At the RPBE-D3//r2SCAN+rVV10 level, BCl3 on Ge(111) terminated by one H atom per surface Ge atom (non-dissociative adsorption, θ = 0.80 nm⁻²) (remark: not checked against measurements) shows an energy of adsorption, negative when adsorption is favorable of -0.25 eV.
According to r2SCAN+rVV10, the band of the free N-H stretch of hydrogen-bonded NH2 bonded to Al (one mode per cell) at the reacting site before the step N-H* + N-Hf(NH2)3* → (N)2Hf(NH2)2* + NH3 (earlier: HfCl4 binds at N-H and loses Cl as HCl, then NH3 replaces the grafted group's Cl with NH2, releasing HCl (three times)) on AlN(10-10), with one NH2 on each top Al and one H on each top N (0.9 nm² cell) (remark: rough for a hydrogen-bonded group) has an anharmonic wavenumber ν̃_anh (Morse approximation) of 3420 cm-1.
At the HSE06-D3(BJ) on r2SCAN+rVV10 geometries level, an antiparallel bilayer of CdI2-type ZnBr2 on HfSe2 midway between AbC AcB and AbC BaC stacking (sites lettered from the bottom, anions in capitals, strained to a common lattice) (remark: not checked against measurements; sensitive to the layer spacing, which this method didn't relax) shows a total energy relative to the AbC AcB stacking of 22.36 meV per unit cell.
According to HSE06 hybrid DFT, the point defect Sn_{Zn} in Te1 Zn1 (most stable geometry for each charge state) (remark: not checked against measurements) has a formation enthalpy change ΔHf of the defect (q = +2, EF = E_VBM) at -1.5% hydrostatic volumetric strain of 116 meV, a formation enthalpy change ΔHf of the defect (q = +2, EF = E_VBM) at +1.5% hydrostatic volumetric strain of -112 meV, a strain-induced shift in formation energy under -2% in-plane biaxial strain on (001), q = +2, EF = E_VBM of 260 meV, a strain-induced shift in formation energy under +2% in-plane biaxial strain on (001), q = +2, EF = E_VBM of 53 meV, a ΔE^f (q = +2, EF = Ev, σ ∥ [110], ε = -1%) of 131 meV and a ΔE^f (q = +2, EF = Ev, σ ∥ [110], ε = +1%) of 15 meV.
According to r2SCAN+rVV10, the band of the N-N stretch of NH2 bonded to N and Ru (mixed with the wag of NH2 bonded to N and Ru; one mode per cell) at the reacting site after the step O-Ru(EtCp)* + N2H4 → O-Ru(NHNH2)* + EtCpH (earlier: Ru(EtCp)(dmpd) binds at O-H and loses dmpd as Hdmpd; dmpd = 2,4-dimethylpentadienyl) on α-cristobalite SiO2(101) with 4.9 single silanols per nm² (1.6 nm² cell) (remark: such values missed their lab check in r2SCAN+rVV10; the product may have lower forms) has a harmonic vibrational wavenumber ν̃ of 945 cm-1.
According to PBE0-D3(BJ)//ωB97X-D3(BJ), the reactant complex (RC) of the protolysis Al(CH3)2Cl(g) + PH3(g) → Al(CH3)(PH2)Cl(g) + CH4(g) (singlet state) (remark: not checked against measurements) has an enthalpy relative to the separated reactants at 298 K of -55.9 kJ/mol.
According to DFT-LDA, sphalerite-structure Al0.75Sc0.25N:(Mg,Zr) with 8.33 at.% Mg and 8.33 at.% Zr relative to all cations (stress-free, Al28Sc12Zr4Mg4N48 SQS supercell, one configuration) (remark: not checked against measurements) has an energy difference from the wurtzite phase, E − E_wurtzite of 118.4 meV per formula unit.
According to HSE06 on r2SCAN geometries, an O atom (bonded to 3 In and 1 Zn; 3.48 Å from the defect) at interstitial H (charge +1; as a hydroxyl; nearest metals Zn at 2.4 Å, In at 2.5 Å, Zn at 2.7 Å, In at 2.7 Å and Ga at 3.0 Å) in amorphous mixed oxide of indium, gallium and zinc in the atomic proportions 2:1:3 (remark: such values missed their lab check; a learned potential made the glass; includes a lasting rearrangement of the glass) has a C_Q (e²qQ/h) of ¹⁷O of 3.61 MHz.
At the r2SCAN+rVV10 level, the etch step (*N)SiF3 + HF(g) + HF(g) → *NH + HF(g) + SiF4(g) (HF breaking the last Si-N back bond, with a second HF as the proton's relay; once the site has reacted with 2 HF) on β-Si3N4(0001) with 6.0 × 10¹⁴ F/cm² and 6.0 × 10¹⁴ NH/cm² (A_cell = 1.50 nm²) shows a new N-H bond length in the product of 1.01 Å.
According to DFT-LDA, tetragonal (P42/nmc) ZrO2 with Zn on 6.25% of the cation sites and Mo on 6.25% of the cation sites (stress-free, one quasi-random Zr28Zn2Mo2O64 cell) (remark: not checked against measurements; the tetragonal cell is distorted, and is tetragonal only on average; the cell is held, and may deform if free) has a mean electronic dielectric constant of 5.67.
According to rev-vdW-DF2, the reaction Sc(MeCp)* → Sc(cyclo[C(CH2)CHCHCHCH])* + H* on Sc/Si-terminated ScSi(010) (axes c < a < b) (remark: the barrier may be too low, as DFT didn't follow the whole path) has a r(C···H) of the scissile bond in the transition structure of 1.57 Å, a magnitude of the TS imaginary frequency with the slab atoms held fixed of 987 cm-1, a Bader charge on the adsorbate in the transition state (net) of -0.29 e and a zero-point energy contribution to the forward activation barrier of -0.17 eV.
According to transition-state theory on RPBE with r2SCAN+rVV10's prefactor, the Ir monomer at an A step (square microfacet) on Au(111) (remark: the same calculation in r2SCAN+rVV10 missed its lab check on barriers; the adatom is metastable, as it's lower once it enters or rearranges the surface; the prefactor is assumed, and may be tenfold off) has a terrace diffusion hop rate per path at 25 °C of 2.7e+08 s⁻¹, a terrace diffusion hop rate per path at 100 °C of 1.8e+09 s⁻¹, a terrace diffusion hop rate per path at 250 °C of 1.5e+10 s⁻¹ and a terrace diffusion hop rate per path at 400 °C of 4.9e+10 s⁻¹.
At the r2SCAN on HSE06 geometries level, the (C_{O}–Y_{Zr}) defect complex in monoclinic ZrO2 [P21/c, monoclinic] (charge +2, spin 1/2, on the O site with 3 Zr at a mean 2.09 Å, about C1 symmetry, nucleus: Zr with 6 O at 2.04 to 2.32 Å and 1 C at 2.54 Å, 2.54 Å from the atom with the most spin) shows a site spin magnetisation (Voronoi-cell integration) of 0.060 electrons.
At the transition-state theory with Eckart tunneling on CCSD(T)//ωB97X-D3(BJ) level, the protolytic elimination of HF from WClF5 + HCl to form WCl2F4 in the gas phase (remark: the same calculation in ωB97M-V missed its lab check on rates; its basis overbinds saddles with such heavy atoms, so the barrier is probably too low) shows a log10 of the high-pressure-limit rate constant (cm³ molecule⁻¹ s⁻¹) at 100 °C of -28.4, a log10 of the high-pressure-limit rate constant (cm³ molecule⁻¹ s⁻¹) at 200 °C of -25.2, a log10 of the high-pressure-limit rate constant (cm³ molecule⁻¹ s⁻¹) at 300 °C of -23.0 and a log10 of the high-pressure-limit rate constant (cm³ molecule⁻¹ s⁻¹) at 400 °C of -21.5.
According to ωB97M-V//ωB97X-D3(BJ), the gas-phase ligand exchange SiH(N(CH3)2)3 + Zn(C2H5)2 → SiH(CH2CH3)(N(CH3)2)2 + Zn(N(CH3)2)(C2H5) has an Eckart tunnelling factor κ at 100 °C for the highest TS of 1, an Eckart tunnelling factor κ at 200 °C for the highest TS of 1, an Eckart tunnelling factor κ at 300 °C for the highest TS of 1 and an Eckart tunnelling factor κ at 400 °C for the highest TS of 1.
At the HSE06 hybrid DFT level, N on O's site next to a vacancy of Mg in MgO [Fm-3m] (charge +1, spin 1, about Cs symmetry, nucleus: O with 1 N at 1.30 Å and 4 Mg at 2.16 to 2.45 Å, 1.3 Å from the atom with the most spin) shows an isotropic ¹⁷O HFCC of -17.3 MHz, a ¹⁷O anisotropic hfi parameter (A∥ − a)/2 of 16.3 MHz, a CQ(¹⁷O) of -9.85 MHz, a quadrupole asymmetry parameter of 0.13, a site spin magnetisation (Voronoi-cell integration) of 0.356 electrons and a s-projected spin magnetization within the atom's PAW sphere of 0.006 electrons.
According to r2SCAN-D4//ωB97X-D3(BJ), the oxo-transfer reaction Ir(CH2CHCH2)(CO)2 + N2O → IrO(CH2CHCH2)(CO)2 + N2 in the gas phase (remark: the same calculation in ωB97M-V missed its lab check on activation energies; a far lower saddle may exist) has a TS enthalpy at 298 K relative to separated reactants (singlet pathway, step 1 of 2) of 162.7 kJ/mol.
At the r2SCAN meta-GGA level, a Ga atom (bonded to 5 O; 3.82 Å from the defect) at interstitial H (charge -1; as H on metal; nearest metals Ga at 1.6 Å, Ga at 2.5 Å, Ga at 3.0 Å, Ga at 3.2 Å and Ga at 3.3 Å) in amorphous-phase Ga2O3 (remark: not checked against measurements; a learned potential made the glass; usually not the lowest form at this charge; includes a lasting rearrangement of the glass; without the cell's charged background, about 0.2 eV higher per unit of positive charge; with the core hole its sign may differ) shows an initial-state Ga 1s binding energy relative to the average for gallium in the defect-free film of -0.19 eV and a Ga 1s binding energy shift in the initial-state approximation, relative to the same atom without the defect of -0.16 eV.
According to r2SCAN+rVV10, one C atom on free-standing monolayer h-BN with a four-atom hole (one N and its three neighbours) (remark: r2SCAN+rVV10 missed the one such barrier measured; the atom falls into the opening, which then holds it; leaving the opening costs more) has an energy barrier from its landing spot through the sheet to the opposite side of 0.00 eV.
At the PBEsol ΔSCF on r2SCAN+rVV10 geometries level, a surface Hf atom (bonded to 6 O, and to Cl of the adsorbate; 1.9 Å below the adsorbate-free surface's top heavy atom; one of 2 alike) beside intact adsorbed WCl6 on hydroxylated monoclinic HfO2(-111), with 2.3 terminal OH and 2.3 bridging OH per nm² (coverage 0.76 per nm²) (remark: its lab check passed, but had no case like this; its calibration, in a metal, may not carry over; at best metastable, as a reacted form is lower; a bond of the surface opens; less sure for a transition metal in a compound) shows a Hf 4f7/2 binding energy (referenced to the vacuum level of the adsorbate-free surface, calibrated to one measured line) of 21.06 eV.
According to ωB97X-D3(BJ), the protolysis reaction SnCl4(g) + HN(CH3)2(g) → Sn(N(CH3)2)Cl3(g) + HCl(g) has a ΔS‡ (298 K, 1 bar, singlet path, vs. separated reactants) of -158.3 J/(mol K) and a zero-point energy of the singlet transition state relative to the separated reactants of -8.9 kJ/mol.
At the LC-ωPBE level, a threefold-coordinated Si with two O and one Si neighbours and an unpaired dangling bond, near the SiO2/Si(110) interface (1.4 Å into the amorphous SiO2 from interface 1, total charge 0, reaction: among the atoms of Si• + H2S, a step that breaks S-H and forms Si-H) (remark: one path at one site in one model; a more direct path may be much lower; the products have a lower arrangement; not checked against measurements) shows an ETS − EFS of 0.57 eV.
At the r2SCAN ΔSCF on r2SCAN+rVV10 geometries level, a surface Ti atom (bonded to 7 Si, and to O and C of the adsorbate; level with the adsorbate-free surface's top heavy atom; one of 2 alike) beside intact adsorbed dicobalt hexacarbonyl tert-butylacetylene on clean (001)-oriented C54 TiSi2 surface (coverage 0.64 × 10¹⁴ cm⁻²) (remark: its lab check passed, but had no case like this; the thin slab distorts; the surface is metastable, as it has a lower form; partly dissociated, with a bond stretched by over 18%) shows a Ti 2p3/2 relative binding energy (substrate line set to zero) of 0.66 eV, a ΔBE_initial(Ti 2p3/2) vs. substrate peak of 0.90 eV and a Ti 2p3/2 final-state shift vs. the substrate line of -0.24 eV.
According to r2SCAN meta-GGA, a Ga atom (bonded to 4 O; 2.63 Å from the defect) at an O vacancy holding one H (charge +1; as H on metal; the missing O was bonded to 2 Ga and 1 Zn; nearest metals Ga at 2.1 Å, Zn at 2.4 Å, Ga at 2.5 Å, Ga at 2.6 Å and Zn at 3.2 Å) in a-GaZnO (Ga:Zn = 2:1) (remark: such values missed their lab check; a learned potential made the glass) has a ⁷¹Ga quadrupole coupling C_Q (eQV_zz/h) of 18.5 MHz and a η (EFG) of 0.61.